Computed values

| Formula | Space group | System | Theory | Remark | Result |
|---|---|---|---|---|---|
| GaSb | F-43m | Ga vacancy at the Sb core of the 30° Shockley partial, Burgers vector 1/6⟨112⟩, line along ⟨110⟩, glide plane (111), core structure: glide set, with its core atoms paired along the line, one defect per 17.3 Å of line | HSE06 on r²SCAN geometries | the same calculation in r2SCAN missed its lab check in Si; includes the potential of a charged line, which depends on the cell; an electronic state is unsure | segregation energy to the dislocation with E_F at VBM + 0.1 eV, sign chosen so that positive means attraction 1.08 eV; segregation energy to the dislocation with E_F at VBM + 0.65 eV, sign chosen so that positive means attraction 0.86 eV |
| Mo2C | Pbcn | Rh migration by the vacancy mechanism, on Mo's site, paired with a vacancy of Mo, axes a < c < b | PBEsol on r²SCAN geometries | not checked against measurements; activation energies built on it missed their lab check | migration energy along [001] 2.90 eV; upper estimate of the hopping barrier for two-dimensional migration within the (010) plane 2.93 eV; upper bound on the barrier to 3D long-range migration, E_m 2.98 eV |
| near-interface V_S–O defect in an a-SiO2/ML MoS2 stack | - | 1L-MoS2 side of interface 1, defect-interface separation 1.5 Å | HISS | one site in one model; not checked against measurements | ΔE_pass vs. O2 molecules, Fermi level at the monolayer MoS2 midgap (exothermic < 0) -4.11 eV; passivation reaction energy (negative if exothermic) from H2O, releasing H2 (Fermi level at mid-gap of monolayer MoS2) -1.35 eV |
| C diffusion along the Σ27 (115)[1-10] symmetric tilt grain boundary in fcc Cu | - | - | DFT (PBEsol) | the same calculation in r2SCAN missed its lab check | activation energy for migration of interstitial C along [1-10] 0.45 eV; activation energy for migration of interstitial C along [55-2] 1.58 eV |
| Ni(111) (clean surface) | - | ordered monolayer of the thiol C8H18S (R-SH → RS* + ½ H2, R = octyl) | r²SCAN+rVV10 on rev-vdW-DF2 geometries | this kind of calculation missed its lab check | coverage Γ of lowest E per molecule (tested at 3.85, 4.81 and 5.5) 3.85 molecules/nm² |
| AlN(10-10), with one NH2 on each top Al and one H on each top N | - | band of the N-C stretch of CH2 bonded to C and N (mixed with the N-C stretch of CH3 bonded to N; 2 modes per cell) at the reacting site after the step N-H* + Hf(NEtMe)4 → N-Hf(NEtMe)3* + HNEtMe, 0.9 nm² cell | DFT (PBEsol) | not checked against measurements; the product may have lower forms; rough, from few k-points | in-plane infrared intensity I_x + I_y per cell 110 km/mol |
| bare (111)-oriented Al | - | band of the antisymmetric N-C stretch of CH3 bonded to N (mixed with the rock of CH3 bonded to N; the lower in wavenumber of 2 such; one mode per cell) at the reacting site before the step SiMe3* → SiMe2* + Me* (earlier: SiMe3(NMe2) dissociates at its bond to NMe2), simulation cell of 1.1 nm² | rev-vdW-DF2 | - | bond length averaged over the stretching bonds 1.478 Å |
| HfO4Zr | No. 7 | Si_Hf-Ta_Hf pair, polar orthorhombic phase, Hf and Zr in alternate (001) planes, charge 0, spin 1/2, about C1 symmetry, nucleus: Hf with 7 O at 2.03 to 2.29 Å, 3.74 Å from the atom with the most spin | PBEsol on HSE06 geometries | hardly checked against measurements for such a metal; this charge is never the stable one; the isotropic part lacks core polarization | ¹⁷⁷Hf Fermi contact hyperfine interaction 1.49 MHz; axial part (A∥ − A_iso)/2 of the ¹⁷⁷Hf hyperfine tensor 0.54 MHz |
| orthorhombic AlCu3 | No. 59 | isolated 0.45 nm thick (001) slab, a shorter than b, 4 atomic layers, Al/Cu-terminated on both faces, cut 0.77 Å above the next Cu layer, 300 K, current along [100] | RPBE on rescaled r²SCAN geometries | not checked against measurements | width-normalised Sharvin conductance G_Sh/W 6.66 G₀/nm; area-normalized ballistic conductance 1.13 ×10¹⁵ S/m²; bulk-normalized ballistic conductance per area 1.11; CRTA conductivity divided by the bulk value at identical τ 0.997 |
| hexagonal InP | No. 186 | wurtzite, uniaxial tension along [0001], all other stress components relaxed | r2SCAN meta-GGA | - | lateral strain ε_lat parallel to [2-1-10] at 15% axial extension -1.8 %; lateral strain ε_lat parallel to [2-1-10] at 16% axial extension -1.8 %; lateral strain ε_lat parallel to [2-1-10] at 17.5% axial extension -1.8 %; lateral strain ε_lat parallel to [2-1-10] at 20% axial extension -1.6 % |
| clean hexagonal La2O3(0001) | - | surface O atom (bonded to 2 La, and to C of the adsorbate; 1.2 Å above the adsorbate-free surface's top heavy atom) beside reacted hexafluorobutadiene (split into 3 × F (on La) and C4F3 (on La and O)), adsorbate coverage of 0.83 per nm² | r²SCAN+rVV10 | other products may be lower | min. O-La bond distance 2.56 Å; longest O-La bond distance 2.71 Å; O–C(ads) bond length 1.26 Å |
| aminated (001)-oriented monoclinic HfO2 with surface densities of 3.8 nm⁻² for bridging NH2 and 3.8 nm⁻² for bridging OH | - | C atom (bonded to 2 C and O) of intact adsorbed hexafluoroacetylacetone (enol), adsorbate coverage of 0.95 per nm² | r²SCAN ΔSCF on r²SCAN+rVV10 geometries | not checked against measurements; the surface is metastable, as it has a lower form; at best metastable, as a reacted form is lower; a bond of the surface opens | C 1s core-level shift (CLS) with respect to the C atom of the free Hhfac molecule that is bonded to O and 2 C and lies 1.31, 1.36 and 1.52 Å from its heavy neighbours -3.12 eV; initial-state part of the C 1s shift (relative to C bonded to O and 2 C in gaseous Hhfac, 1.31, 1.36 and 1.52 Å from its heavy neighbours) -2.16 eV; final-state (screening) part of the C 1s shift (relative to C bonded to O and 2 C in gaseous Hhfac, 1.31, 1.36 and 1.52 Å from its heavy neighbours) -0.96 eV |
| thermal ALD of Ni2Si on Ni-terminated δ-Ni2Si(100) (axes b < a < c) from Ni(CO)4, then SiH4, then H2 | - | doses: 10 Pa for 2 s then 100 Pa for 10 s then 100 Pa for 10 s, with 5 s purges | a mean-field microkinetic model on optB88-vdW//rev-vdW-DF2 (worse than guessing on published processes) | this model missed its lab check; growth from the precursor alone may be false; the model has no sink for the precursor's carbon, so any that stays limits growth; saturation is unsure, as dense layers rebuild the surface; unlimited, CVD-like growth from an endless supply of gas, off the film's composition, with solid C favoured | net Ni growth per cycle at 100 °C 5700 atoms/nm²; net Ni growth per cycle at 200 °C 130000 atoms/nm²; net Si growth per cycle at 200 °C 270000 atoms/nm² |
| atomic H adsorbed on Al/Co-terminated CoAl(110) precovered with 14.3 Al per nm² | - | A = 0.91 nm² | optB88-vdW//rev-vdW-DF2 | the same calculation in rev-vdW-DF2 missed its lab check on clean surfaces | ΔE_form, H2(g) reference -0.48 eV; change in E_ads with respect to the pristine surface (positive = less strongly bound) 0.20 eV |
| a-InGaZnO4 surface at a coverage of 6.9 OH/nm² | - | band of the bend of OH bonded to Ga and In (mixed with the bend of OH bonded to two Zn; the 3rd highest in wavenumber of 4 such; one mode per cell) at the reacting site after the step O-H* + WF6 → O-WF5* + HF, simulation cell of 1.2 nm² | DFT (PBEsol) | not checked against measurements; one small patch, and a learned potential made the glass; the product may have lower forms | infrared band strength per cell for out-of-plane polarisation 1.3 km/mol |
| non-crystalline In-Zn oxide of metal composition In:Zn = 1:5 | - | O atom (bonded to 4 Zn; 3.96 Å from the defect) at interstitial H (charge +1; as a hydroxyl; nearest metals Zn at 2.2 Å, Zn at 2.3 Å, Zn at 2.4 Å, Zn at 2.5 Å and Zn at 2.6 Å) | HSE06 on r²SCAN geometries | such values missed their lab check; a learned potential made the glass | nuclear quadrupole coupling constant C_Q of ¹⁷O -1.42 MHz |